DFT results

Compound & Symmetry & Case & Theory & Remark & Result \\
\hline
tetragonal TiTaMg$_2$ intermetallic & P4/mmm, No. 123 & - & r2SCAN meta-GGA & - & total magnetic moment per atom 0.28 μB per atom \\
hexagonal ZrRuSn intermetallic & P$\bar{6}$2m, No. 189 & lattice fixed to that of ZrRuAl & HSE06 hybrid DFT & - & computed bandgap energy 0.00 eV \\
rhombohedral B$_4$N$_2$PAs & R3m, No. 160 & -1% [0001] uniaxial strain & r2SCAN+SOC & - & computed bandgap energy 0.17 eV \\
Ti5VNiPd & Pmm2 & +4.5% biaxial strain in the (100) plane, other dimensions held & DFT (PBEsol) & doubtful: two programs disagree under PBEsol & energy relative to the unstrained structure 60.99 meV atom⁻¹ \\
Mg3CdPd6Si2 & R3m & - & r2SCAN+rVV10 & doubtful: it includes the strain energy of another functional's geometry & formation energy per atom -0.63 eV atom⁻¹ \\
hexagonal LaNi$_2$Ga intermetallic & P6$_3$/mmc, No. 194 & - & DFT (PBEsol) & - & C33 128.2 GPa; C44 24.97 GPa; ν (Hill average) 0.319; longitudinal wave velocity of the polycrystalline aggregate 4.329 km s⁻¹; isotropic aggregate V$_S$ 2.231 km s⁻¹; elastic Debye temperature θ$_D$ 285.4 K \\
trigonal Ba$_3$S$_2$Se & P$\bar{3}$m1, No. 164 & - & DFT (PBEsol) & - & lowest Γ-point phonon frequency excluding acoustic modes (imaginary reported as negative) 62.83 cm^-1; mean high-frequency relative permittivity 5.178; mean linear expansion coefficient α at 300 K 12.88 10⁻⁶/K; linear thermal expansion coefficient perpendicular to the c axis at 300 K 12.95 10⁻⁶/K; c-axis coefficient of thermal expansion (CTE) at 300 K 12.73 10⁻⁶/K; Grüneisen parameter at 300 K 1.400 \\
KAgF2 & P63/mmc & +1.5% biaxial strain in the (11-20) plane & r2SCAN+D3(BJ) & - & static relative permittivity 7.4 \\
orthorhombic ordered Ga$_{0.75}$Al$_{0.25}$As$_{0.25}$Sb$_{0.75}$ & Pmm2, No. 25 & -2.4% biaxial strain parallel to (100) & DFT (PBEsol) & - & lowest Γ-point phonon frequency excluding acoustic modes (imaginary reported as negative) 46.65 cm^-1 \\
orthorhombic HfSiGe$_2$O$_8$ & Cmmm, No. 65 & lattice fixed to that of HfTiGe$_2$O$_8$ & r2SCAN0 & - & computed bandgap energy 4.76 eV \\
L10 PdCu & - & - & HSE06 hybrid DFT & doubtful & near-Fermi-level density of states (DOS, window half-width ≈ 0.4 eV) 0.383 states/eV per atom \\
BaAl2O4 & P6322 & +3% uniaxial strain along [0001], other dimensions held & MACE-MPA-0 (machine-learned potential) & - & energy relative to the unstrained structure 8.039 meV atom⁻¹; applied uniaxial stress (σ > 0 for tension) 5.397 GPa \\
rhombohedral barium hexafluoronickelate(IV) (BaNiF$_6$) & R$\bar{3}$m, No. 166 & under uniaxial strain of +2% in the [1$\bar{1}$00] direction, other dimensions fixed & r2SCAN meta-GGA & - & mean NN distance 1.908 Å; smallest first-neighbour distance of fluorine 1.779 Å; d$_{max}$ from F to its first coordination shell 1.779 Å \\
cubic Zr$_3$TiN (zirconium titanium nitride) & Pm$\bar{3}$m, No. 221 & - & SevenNet-l3i5 (machine-learned potential) & without LO-TO splitting & highest phonon wavenumber at q = 0 (without LO–TO splitting) 414 cm^-1 \\
rhombohedral CdBeZn$_2$S$_4$ (cadmium beryllium zinc sulfide) & R3m, No. 160 & - & PET-OMat-S (machine-learned potential) & - & C44 25.08 GPa; ν (Hill average) 0.309; longitudinal wave velocity of the polycrystalline aggregate 5.182 km s⁻¹; isotropic aggregate V$_S$ 2.723 km s⁻¹; elastic Debye temperature θ$_D$ 333.4 K \\
tetragonal HfZr$_4$Ag intermetallic & P4/mmm, No. 123 & - & PET-OMAD-S (machine-learned potential) & - & V/N 21.2 Å³/atom \\
tetragonal CsAgPo & P4/nmm, No. 129 & - & SOGGA & doubtful: the gap is so narrow that the bands may be inverted & hole conductivity effective mass (directional harmonic mean) 0.363 m_0 \\
cubic Hf$_2$RuAu intermetallic & Fm$\bar{3}$m, No. 225 & - & r2SCAN+D3(BJ)+SOC & - & V/N 17.9 Å³/atom \\
rhombohedral Cs$_3$Ag$_3$As$_2$ (cesium silver arsenide) & R$\bar{3}$m, No. 166 & - & HSE06 hybrid DFT & - & computed direct band gap 2.101 eV \\
rhombohedral zinc cyanamide (ZnCN$_2$) & R$\bar{3}$m, No. 166 & (11$\bar{2}$0) in-plane biaxial strain of -2.4%, no out-of-plane cell relaxation & HSE06 hybrid DFT & - & computed direct band gap 4.860 eV \\
orthorhombic IrPt$_2$Ni intermetallic & Pmmm, No. 47 & - & DFT-LDA & - & near-Fermi-level density of states (DOS, window half-width ≈ 0.2 eV) 1.628 states/eV per atom; average electron speed at the Fermi level 2.483 10⁵ m/s; highest spin magnetic moment among all atomic sites 0.000 μB \\
Pd2AuSn2 & P-3m1 & - & r2SCAN+SOC & - & formation energy per atom -0.36 eV atom⁻¹ \\
orthorhombic RuAgO$_3$ (ruthenium silver oxide) & Pmmm, No. 47 & - & r2SCAN+rVV10 & - & formation energy per atom -0.82 eV atom⁻¹ \\
SrScAgSe3 & Cmcm & - & DFT (PBEsol) & without LO-TO splitting & highest phonon wavenumber at q = 0 (without LO–TO splitting) 232 cm^-1 \\